Calculated properties

formula	space group	functional	formation energy per atom [eV/atom]
La2CdZrO6	P21/c	DFT-r2SCAN	-3.2
Mn3Ti3O8	P2221	r2SCAN+U	-2.7
TlCuAu2S2	C2/m	DFT-HSE06	-0.3
Ta3NbCoOs3	R-3m	DFT-r2SCAN	-0.3